Relaxed structures from a DFT study of MgZnO2 (Pmc21) with Si on 3.12% of the Mg sites (6.6×10²⁰ cm⁻³); ordered alloy, periodic array of neutral dopants, at the undoped r2SCAN lattice

They can include metastable forms, forms that only their symmetry keeps from distorting, and reference structures, such as a clean host or a free molecule. Many lattices were held, and may come from another functional.

A doped cell (31 Mg, 64 O, 1 Si and 32 Zn atoms), relaxed in r2SCAN on the undoped crystal's lattice:
128
Lattice="6.5291 0 10.3053 6.5291 0 -10.3053 6.5291 11.228 0" pbc="T T T"
Mg 9.798 4.656 -7.723
Zn 11.43 7.477 -7.715
Mg 13.058 10.295 -7.704
Zn 8.138 1.863 -7.637
O 8.159 3.743 -7.161
O 11.438 9.374 -7.166
O 6.529 0.911 -7.076
O 9.794 6.527 -7.129
Mg 9.801 0.952 -5.161
Zn 11.431 3.745 -5.157
Mg 9.793 6.572 -5.155
Mg 13.058 6.569 -5.153
Zn 11.43 9.353 -5.158
Zn 14.687 9.353 -5.158
Mg 6.529 0.947 -5.096
Zn 8.165 3.748 -5.145
O 4.883 1.859 -4.568
O 8.175 1.859 -4.568
O 6.529 4.698 -4.56
O 9.799 4.697 -4.551
O 8.162 7.481 -4.561
O 11.425 7.474 -4.569
O 9.796 10.313 -4.563
O 13.058 10.299 -4.541
Zn 4.895 1.868 -2.571
Zn 8.164 1.868 -2.571
Zn 11.373 1.894 -2.592
Mg 6.529 4.658 -2.586
Mg 9.793 4.666 -2.581
Mg 13.058 4.669 -2.59
Zn 8.165 7.473 -2.575
Zn 11.426 7.481 -2.576
Zn 14.691 7.481 -2.576
Mg 9.801 10.265 -2.596
Mg 13.058 10.261 -2.568
Mg 16.315 10.265 -2.596
O 3.248 0.905 -1.961
O 6.529 0.914 -1.98
O 9.81 0.905 -1.961
O 11.434 3.744 -1.982
O 4.893 3.753 -2
O 8.165 3.753 -2
O 6.529 6.528 -1.975
O 9.794 6.528 -1.959
O 13.058 6.527 -1.964
O 8.161 9.376 -1.98
O 11.421 9.365 -1.987
O 14.696 9.365 -1.987
Mg 3.242 0.933 -0.001
Mg 9.816 0.933 -0.001
Si 13.058 0.925 -0.017
Mg 6.529 0.96 -0.005
Zn 4.902 3.743 -0.014
Zn 8.156 3.743 -0.014
Zn 11.45 3.793 -0.014
Zn 14.667 3.793 -0.014
Mg 6.529 6.565 -0.007
Mg 9.792 6.562 0.012
Mg 13.058 6.588 0.006
Mg 16.324 6.562 0.012
Zn 8.235 9.338 -0.021
Zn 17.882 9.338 -0.021
Zn 11.433 9.356 0
Zn 14.683 9.356 0
O 1.38 1.701 0.496
O 11.678 1.701 0.496
O 4.863 1.854 0.569
O 8.195 1.854 0.568
O 3.248 4.668 0.605
O 6.529 4.694 0.602
O 9.81 4.668 0.605
O 13.058 4.702 0.622
O 4.909 7.492 0.587
O 8.149 7.492 0.587
O 11.419 7.476 0.594
O 14.697 7.476 0.594
O 9.792 10.317 0.623
O 13.058 10.317 0.596
O 16.325 10.317 0.623
O 6.529 10.589 0.555
Zn 4.899 1.875 2.559
Zn 8.16 1.875 2.559
Mg 6.529 4.656 2.576
Mg 9.789 4.656 2.582
Mg 13.058 4.675 2.596
Zn 8.157 7.477 2.591
Zn 11.427 7.488 2.586
Zn 14.69 7.488 2.586
Mg 9.8 10.264 2.593
Mg 13.058 10.268 2.562
Mg 16.316 10.264 2.593
Zn 11.45 1.863 2.669
O 11.428 3.743 3.144
O 8.149 9.374 3.14
O 3.252 0.924 3.157
O 6.529 0.916 3.155
O 9.806 0.924 3.157
O 4.898 3.747 3.162
O 8.16 3.747 3.162
O 6.529 6.524 3.181
O 9.793 6.527 3.176
O 13.058 6.537 3.19
O 11.433 9.373 3.174
O 14.683 9.373 3.174
Mg 6.529 0.954 5.112
Mg 9.786 0.952 5.144
Zn 8.156 3.745 5.148
Zn 11.422 3.748 5.16
Mg 9.794 6.572 5.15
Mg 13.058 6.576 5.159
Zn 11.437 9.363 5.163
Zn 14.68 9.363 5.163
O 8.162 7.474 5.737
O 11.425 7.481 5.744
O 9.792 10.313 5.742
O 4.915 1.846 5.757
O 8.144 1.846 5.757
O 6.529 4.696 5.755
O 9.788 4.697 5.754
O 13.058 10.343 5.796
Zn 8.214 1.894 7.713
Mg 9.795 4.666 7.724
Zn 11.423 7.473 7.73
Mg 13.058 10.252 7.746
O 8.153 3.744 8.324
O 9.793 6.528 8.346
O 11.426 9.376 8.325
O 6.529 0.885 8.623
